DFT results

ordered Al0.5Ga1.5O3 (space group Cm) by GGA-PBEsol => mean separation ⟨d⟩ between aluminum and its 4 closest neighbors 1.900 Å, mean separation ⟨d⟩ between gallium and its 4 closest neighbors 1.884 Å
ordered In0.5Al0.5N (space group Cm) by GGA-PBE => mean separation ⟨d⟩ between aluminum and its 4 closest neighbors 1.937 Å
ordered PbAl1.5Ga0.5O4 (space group P1) by GGA-PBEsol => mean separation ⟨d⟩ between aluminum and its 4 closest neighbors 1.767 Å
Al3InGa2Sb6 (space group P1) by r²SCAN => mean separation ⟨d⟩ between aluminum and its 4 closest neighbors 2.681 Å
In2Al3GaSb2As4 (space group C2) by r²SCAN => mean separation ⟨d⟩ between aluminum and its 4 closest neighbors 2.547 Å, mean separation ⟨d⟩ between gallium and its 4 closest neighbors 2.506 Å
In2AlGaAsSb3 (space group Amm2) by GGA-PBEsol => mean separation ⟨d⟩ between aluminum and its 4 closest neighbors 2.647 Å
ordered In0.5Ga0.5AlO3 (space group Cm) by GGA-PBE => mean separation ⟨d⟩ between aluminum and its 4 closest neighbors 1.878 Å
Al2In2PAs3 (space group Amm2) by GGA-PBEsol => mean separation ⟨d⟩ between aluminum and its 4 closest neighbors 2.454 Å
ordered Ga0.2Al0.4In0.4Sb (space group Cm) by r²SCAN => mean separation ⟨d⟩ between aluminum and its 4 closest neighbors 2.684 Å, mean separation ⟨d⟩ between indium and its 4 closest neighbors 2.821 Å
Ga2AlAs3 (space group Cm) by GGA-PBE => mean separation ⟨d⟩ between aluminum and its 4 closest neighbors 2.482 Å
ordered Ga0.5Al0.5InO3 (space group Cm) by GGA-PBE => mean separation ⟨d⟩ between aluminum and its 4 closest neighbors 1.941 Å, mean separation ⟨d⟩ between indium and its 4 closest neighbors 2.104 Å